DFT results

Q: What does r²SCAN-D4/SMD//B3LYP-D4 give for the aqueous cleavage of the Si-Sb bond of SiH2(OH)-SbH2 (a cluster model of antimony-doped silicon) by HF2⁻ with NH4⁺ (with 3 extra water molecules treated explicitly, 1 mol L⁻¹ preassembled etchant, via an associative pathway) (remark: this method missed its lab check; in ωB97M-V/SMD it lies below a neighboring minimum, so is no barrier from that side)?
A: The relative Gibbs energy of the third transition state (hydrogen transfer, 25 °C, separated reactants = 0) is 14.8 kJ/mol.

Q: What does r²SCAN give for Fe diffusion via vacancies in cubic ruthenium monosilicide (Pm$\bar{3}$m) (substitutional on the Si site, paired with V_Si)?
A: The Bader charge of Fe in the lowest-energy configuration is 0.70 e, the μ(Fe) in the lowest-energy state is 3.22 μB, the relaxation volume in the lowest-energy state is -5.2 Å^3, the minimum Fe-Ru distance in the ground state is 2.55 Å and the minimum Fe-Si distance in the ground state is 2.87 Å.

Task: estimate the PBE0-D3(BJ)/SMD//B3LYP-D4 result for the water-phase oxidation of Si-H in the SiGe model cluster SiH$_{2}$(GeH$_{3}$)-H by H$_{2}$O$_{2}$ with NH$_{3}$ (3 extra explicit H2O, preassociated etchant at 1 mol/L, multistep oxidation) (remark: this method missed its lab check).
Answer: ΔG‡(25 °C, largest rise from reactants or any earlier minimum) 95.7 kJ/mol and log10 of the Eyring rate constant per bond (s⁻¹) at 25 °C and 1 M preassociated etchant -4.0

Task: estimate the PBEsol on r²SCAN+rVV10 geometries result for KNbO$_{3}$ crystallized in a perovskite lattice (epitaxial (110) film, in-plane biaxial strain of +2%, monoclinic Cm, pseudocubic a ≤ b) (remark: not checked against measurements; functionals give different space groups; one mode may be slightly unstable).
Answer: average potassium Born charge along a 1.16 e, site-averaged b-axis Born effective charge of potassium 1.16 e, mean Z*$_{cc}$(K) 1.18 e, average niobium Born charge along a 7.83 e, site-averaged b-axis Born effective charge of niobium 7.83 e and mean Z*$_{cc}$(Nb) 6.98 e

Task: estimate the r²SCAN ΔSCF on r²SCAN+rVV10 geometries result for a C atom (in C2H7NSi; bonded to 3 H and N; one of 2 alike) of the adsorbed product of the step O-H* + O-SiH(NMe2)2* → (O)2SiH(NMe2)* + HNMe2 (earlier: SiH(NMe2)3 binds at O-H and loses NMe2 as HNMe2) on hydroxyl-covered (0001) face of alpha-Al$_{2}$O$_{3}$ bearing 15.3 bridged OH groups per square nanometre (θ = 0.73 nm⁻²) (remark: not checked against measurements; the product may have lower forms).
Answer: C 1s core-level shift relative to C bonded to 3 H and N in gas-phase SiH(NMe2)3 -1.37 eV, initial-state shift ΔE$_{init}$(C 1s) relative to C bonded to 3 H and N in a free SiH(NMe2)3 molecule -0.61 eV and final-state contribution to the C 1s core-level shift vs. C bonded to 3 H and N in gas-phase SiH(NMe2)3 -0.76 eV

Q: What does one-shot HSE06 on r²SCAN+rVV10 orbitals and geometries give for a free-standing (111) film of 6 cation layers cut from polar orthorhombic (Pca21) HfO2 (polar axis c, with 1 × (OH⁻ added on the positive face and H⁺ added on the negative face), doped with 1 Ti for Hf per 45 Å² cell, dopants in the outermost cation layer at the polarization's positive face) (remark: the same calculation in r2SCAN+rVV10 missed its lab check)?
A: The Ti seg. energy vs. mid-film position (favorable when negative) is -0.395 eV per Ti.

Q: What does ωB97M-V/SMD//B3LYP-D4 give for the second intermediate in the aqueous cleavage of the Si-N bond of Si(NH2)F2-NHSiH3 (a cluster model of silicon nitride) by water (helped by NH3) (3 further explicit waters, etchant at 1 mol/L, associative path; at this point: adduct)?
A: The WBI of the Si–N bond to the leaving group is 0.77, the IAO charge on the central Si atom is 1.90 e, the leaving N atom charge (IAO) is -1.19 e and the Wiberg index of the Si–O bond just formed is 0.73.

Task: estimate the harmonic transition-state theory on r²SCAN+rVV10//rev-vdW-DF2 result for the SiH$_{2}$I–I bond-breaking step SiH$_{2}$I$_{2}$* → SiH$_{2}$I* + I* on Si-terminated CoSi$_{2}$(111) with 3.6 CO nm⁻² preadsorbed (surface cell area 1.12 nm²) (remark: the same calculation in rev-vdW-DF2 missed its lab check on clean surfaces' barriers).
Answer: log10(k$_{f}$/s⁻¹) at 200 °C 7.9, log10(k$_{f}$/s⁻¹) at 300 °C 8.6, log10(k$_{f}$/s⁻¹) at 400 °C 9.1 and log10 of the reverse reaction rate per site in s⁻¹ at unit coverages and 300 °C -0.2

Q: What does ωB97M-V/SMD//B3LYP-D4 give for the Si–O bond-breaking reaction between H2O and the organosilicate low-k model compound Si(CH$_{3}$)(OH)$_{2}$-OH in the aqueous phase (extra explicit H2O: 3, medium: pure water, mechanism: associative) (remark: this method missed its lab check)?
A: The ΔG‡(25 °C, largest rise from reactants or any earlier minimum) is 115.6 kJ/mol and the log10(k$_{Eyring}$/s⁻¹) per bond at 25 °C in pure water is -7.5.

Task: estimate the r²SCAN + T-matrix and Boltzmann transport result for the In$_{C}$ defect in beta-silicon carbide (defect charge +1, spin moment 2 μ$_{B}$, concentration 1·10²⁰ cm⁻³, neglecting scattering by free electrons and holes) (remark: this method missed its lab check on dopants that give free carriers; leaves out scattering by the defect's spin or reorientation; rough, as its electronic state depends on the k-points).
Answer: average defect scattering rate of 2 THz phonons from mass contrast alone 1.1 ns⁻¹, average defect scattering rate of 3 THz phonons from mass contrast alone 9.2 ns⁻¹, average defect scattering rate of 4 THz phonons from mass contrast alone 68 ns⁻¹, average defect scattering rate of 6 THz phonons from mass contrast alone 320 ns⁻¹, average defect scattering rate of 8 THz phonons from mass contrast alone 84 ns⁻¹ and average defect scattering rate of 12 THz phonons from mass contrast alone 73 ns⁻¹

Task: estimate the LAK on r²SCAN geometries result for a Zn atom (bonded to 5 O; 3.85 Å from the defect) at interstitial H (charge +1; as a hydroxyl; nearest metals Zn at 2.4 Å, Zn at 2.4 Å, In at 2.6 Å, Ga at 2.7 Å and In at 2.9 Å) in amorphous In-Ga-Zn oxide (In:Ga:Zn = 5:1:6) (remark: such values missed their lab check; a learned potential made the glass).
Answer: ⁶⁷Zn quadrupolar coupling constant C_Q -22.0 MHz

Q: What does r²SCAN-D4//ωB97X-D3(BJ) give for the exit-channel complex of the gas-phase protolysis IrF$_{6}$ + CH$_{3}$C(O)OH ⟶ Ir(CH$_{3}$C(O)O)F$_{5}$ + HF (spin multiplicity 4) (remark: not checked against measurements; strong spin-orbit coupling is left out)?
A: The ΔH_298 with respect to the isolated reactants is 17.5 kJ/mol.

Task: estimate the LDA on r²SCAN+rVV10 geometries result for a shorted capacitor of tetragonal (P42/nmc) Hf0.5Zr0.5O2 (100) between RuAl(110) electrodes (8 cation planes thick, ordered alloy, clamped to the polar phase's lattice, pseudocubic indices, fourfold axis in the plane along the polar phase's long axis, CsCl-type RuAl strained to fit the film, abrupt single-domain model) (remark: not checked against measurements).
Answer: total energy of the capacitor minus that of its polar-film counterpart 49 meV per formula unit and ΔE$_{interfaces}$+field relative to the polar capacitor -0.08 J/m2

Q: What does HSE06 on r²SCAN geometries give for a Zn atom (bonded to 4 O; 3.69 Å from the defect) at interstitial H (charge -1; as H on metal; nearest metals Zn at 1.7 Å, Ga at 1.7 Å, Zn at 2.5 Å, Zn at 2.9 Å and Zn at 3.1 Å) in In-Ga-Zn oxide (amorphous, 1:3:6 metal atomic ratio) (remark: such values missed their lab check; a learned potential made the glass; usually not the lowest form at this charge)?
A: The ⁶⁷Zn quadrupolar coupling constant C_Q is -16.4 MHz.

Task: estimate the r²SCAN+rVV10//rev-vdW-DF2 result for CH$_{3}$CH$_{2}$OH* → CH$_{3}$CH$_{2}$O* + H* on Ru(0001) with 1.9 chd per nm² (1.59 nm² cell, chd: 1,3-cyclohexadiene) (remark: the same calculation in rev-vdW-DF2 missed its lab check on clean surfaces' barriers; the clean surface's cell may differ in width).
Answer: TS energy shift, covered minus clean surface, gas-referenced 0.16 eV

Task: estimate the r²SCAN result for Cl-doped GaN (P63mc, 1.39% of N sites substituted, 6.1×10²⁰ cm⁻³) (periodically repeated neutral dopants, lattice constants fixed at the undoped r2SCAN values, no SOC) (remark: not checked against measurements).
Answer: VBM energy of the doped crystal relative to the pristine VBM, after alignment at the host cores -0.049 eV, unfolded spectral weight of the valence band maximum 98 %, atom-projected weight of Cl at the valence band edge E$_{V}$ 0.1 %, conduction-band shift ΔE$_{c}$ relative to the undoped crystal, aligned at the host cores -0.075 eV, band-unfolding weight of the CBM state 98 % and Cl character of the CBM 0.4 %

Q: What does r²SCAN on HSE06 geometries give for N$_{O}$–Ti$_{Hf}$ in baddeleyite-type hafnia (charge 0, spin 1/2, on the O site with 3 Hf at a mean 2.08 Å, about C1 symmetry, nucleus: N with 1 Ti at 1.95 Å and 2 Hf at 2.16 to 2.22 Å, part of the defect and with the most spin) (remark: this charge is never the stable one; in a test radical the isotropic part was over 25% off the all-electron value)?
A: The isotropic part of the nitrogen-14 hyperfine tensor is 42.7 MHz and the ¹⁴N dipolar HFCC A$_{dip}$ (A∥ = A$_{iso}$ + 2A_dip) is 36.0 MHz.

Q: What does r²SCAN give for a single Ni interstitial in a-C:H with 36% H content (charge q = -1, E$_{F}$ − E$_{VBM}$ = E$_{g}$/2, mean of the per-cell minimum-energy sites) (remark: not checked against measurements; the glass is a bond-switching model)?
A: The heat of solution relative to bulk Ni is 2.18 eV and the solution energy relative to a free Ni atom is -2.41 eV.

Q: What does r²SCAN give for a Ga atom (with a share of the trapped electrons; neighbours O at 1.85, 1.92 and 1.94 Å; nearest metal Ga at 2.47 Å; 3.11 Å from the defect) at interstitial H (charge -1; as a hydroxyl; nearest metals Ga at 2.6 Å, In at 2.7 Å, Ga at 2.8 Å, Ga at 3.1 Å and Ga at 3.2 Å) in amorphous ternary oxide containing indium and gallium in a mole ratio of 1 to 5 (remark: such values missed their lab check; a learned potential made the glass; metals trap two of the electrons, and in HSE06 such forms are almost never as stable as charge +1; includes a lasting rearrangement of the glass)?
A: The ⁷¹Ga quadrupolar coupling constant C_Q is -27.0 MHz and the η (EFG) is 0.37.

Q: What does ωB97M-V//r²SCAN+rVV10 give for the etch step (*F)(*PF)GaF2 → the surface without it + GaF3(g) (GaF3 leaving; once the site has reacted with 3 F2) on bare (110) facet of GaP (1.25 nm² surface cell) (remark: not checked against measurements; it's only for a move to another site)?
A: The surface reaction energy before product desorption is -0.04 eV.

Q: What does HSE06 give for the Mn$_{La}$ defect in A-lanthana (charge +2, spin 1, about C3v symmetry, nucleus: La with 7 O at 2.32 to 2.85 Å, 3.43 Å from the atom with the most spin, mean of 3 alike) (remark: hardly checked against measurements for such a metal; the isotropic part lacks core polarization)?
A: The eigenvalue of the ¹³⁹La hyperfine interaction tensor with the smallest absolute value is 16.2 MHz, the ¹³⁹La A-tensor principal component (intermediate in magnitude) is 17.0 MHz and the largest-magnitude principal value of the ¹³⁹La hyperfine tensor is 23.9 MHz.

Task: estimate the HSE06//r²SCAN+rVV10 result for restructured clean β-Si$_{3}$N$_{4}$(0001) after a surface chlorine uptake of 9.3 atoms nm⁻² (1.50 nm² surface cell) (remark: a rebuilt layer, which a real surface needn't reach).
Answer: E$_{vac}$(modified) − E$_{vac}$(unmodified), each relative to the potential deep in the slab 0.50 eV

Task: estimate the r²SCAN+rVV10//rev-vdW-DF2 result for the reaction WOCl$_{4}$* + Si* → WOCl$_{3}$* + SiCl* on Si-terminated tetragonal WSi$_{2}$(112) precovered with 14.5 Si per nm² (surface cell area 1.24 nm²) (remark: the same calculation in rev-vdW-DF2 missed its lab check on clean surfaces' barriers; the surface itself rearranges; the search may have missed a lower arrangement of the layer; the clean surface was searched harder than the layer; only an estimate, as no saddle converged).
Answer: TS energy shift, covered minus clean surface, gas-referenced 0.92 eV

Q: What does HSE06 give for Mn$_{Ga}$–H$_{i}$ in hexagonal gallium(III) nitride (charge 0, spin 5/2, about C3v symmetry, nucleus: N with 4 Ga at 1.99 to 2.00 Å and 1 Mn at 2.46 Å, 2.46 Å from the atom with the most spin)?
A: The isotropic part of the nitrogen-14 hyperfine tensor is 5.07 MHz, the ¹⁴N dipolar HFCC A$_{dip}$ (A∥ = A$_{iso}$ + 2A_dip) is 0.48 MHz, the ¹⁴N NQCC is 0.33 MHz, the quadrupole asymmetry parameter is 0.00, the Voronoi spin population of the atom is 0.065 electrons and the s-orbital spin population in the atom's PAW sphere is 0.009 electrons.

Task: estimate the PBEsol on r²SCAN+rVV10 geometries result for a shorted capacitor of wurtzite Zn0.67Mg0.33O (0001) between Ir-ended IrAl(001) electrodes (8 cation planes thick, ordered alloy with zigzag chains of the rarer cation, CsCl-type IrAl strained to fit the film, abrupt single-domain model) (remark: not checked against measurements; the electrode is strained by up to 6.2%; a band edge is near the Fermi level in r2SCAN+rVV10, so carriers may spill into the film).
Answer: out-of-plane E-field in the film (negative if depolarizing) 4.0 MV/cm

Q: What does HSE06 + transition-state theory with a kT/h prefactor give for an interfacial O vacancy in Al-doped HfO$_{2}$/SiO$_{2}$ on Si(001) (0.8 Å into the amorphous SiO2 from interface 2, the first interface of SiO2 with HfO2, total charge +1, reaction: among the atoms of Si-H-Si, a step that breaks Si-H, O-Si and Hf-O and forms Si-Si, O-Hf, O-Hf, O-H, O-Hf and O-Al) (remark: one path at one site in one model; a more direct path may be much lower; an end point may not be fully relaxed; may include a change elsewhere in the stack; the products have a lower arrangement; not checked against measurements)?
A: The log10 of the backward rate constant in s⁻¹, including ZPE correction, at 125 °C is -4.6 and the log10 of the backward rate constant in s⁻¹, including ZPE correction, at 400 °C is 2.8.

Task: estimate the r²SCAN+rVV10 result for Ge-substituted 2H-MoSe$_{2}$ (P63/mmc, 2.08% of Se replaced, N_Ge = 6.7×10²⁰ cm⁻³) (bulk vdW solid, neutral dopant array, undoped-host lattice parameters from r2SCAN+rVV10, site point group 3m) (remark: not checked against measurements).
Answer: mean bond distance between the germanium atom and its first neighbours 2.465 Å, magnitude of the Ge off-centring from the lattice site 0.24 Å and mean NN distance d$_{NN}$ of the replaced atom (undoped host) 2.530 Å

Q: What does r²SCAN+rVV10 give for the reaction C3H8(g) → CH(CH3)2* + H* (dissociative adsorption; CH(CH3)2 goes to the Al atom and H to the N atom) at two bonded surface atoms (bare Al and bare N) on AlN(11$\bar{2}$0) (clean surface) (1.07 nm² supercell)?
A: The TS bond length of the new C-Al bond is 2.16 Å, the TS bond length of the new H-N bond is 1.32 Å, the TS bond length of the scissile C-H bond is 1.49 Å and the saddle-point imaginary-mode frequency (lower bound) is 1445 cm-1.

Q: What does r²SCAN on r²SCAN+rVV10 geometries give for a free-standing Hf$_{0.5}$Zr$_{0.5}$O$_{2}$ slab (parent phase: monoclinic P21/c, orientation: (101), cation layers: 8) (alternating Hf and Zr planes, 3 H$_{2}$O adsorbed per 41 Å² cell on each surface) (remark: not checked against measurements; sensitive to the arrangement of H)?
A: The magnitude of the vacuum potential step across the slab is 0.01 eV.

Task: estimate the HSE06 result for In on Al's site in rhombohedral LaAlO3 (R-3c).
Answer: highest stable charge q 1 e and lowest stable defect charge state 0.00 e

Task: estimate the HSE06 on r²SCAN geometries result for a Zn atom (bonded to 3 O; to 4 O without the defect; 1.47 Å from the defect) at an O vacancy (charge 0; the missing O was bonded to 2 In and 2 Zn; nearest metals Zn at 1.5 Å, In at 1.9 Å, In at 2.0 Å, Zn at 2.9 Å and Zn at 3.5 Å) in amorphous In-Ga-Zn oxide (In:Ga:Zn = 5:1:3) (remark: such values missed their lab check; a learned potential made the glass; the structure isn't a minimum in HSE06).
Answer: ⁶⁷Zn quadrupolar coupling constant C_Q -14.9 MHz

Q: What does LDA give for a bilayer of GaSe-type In2SeTe (Se-In-In-Te from the bottom) on GaSe-type In2SeTe (Te-In-In-Se from the bottom) in AbbA AccA stacking (atomic planes listed from the bottom, A/B/C for anions and a/b/c for cations) (remark: not checked against measurements)?
A: The stacking energy relative to AbbA BaaB is 92.83 meV per unit cell and the vertical separation between the closest atomic planes of neighboring layers is 3.731 Å.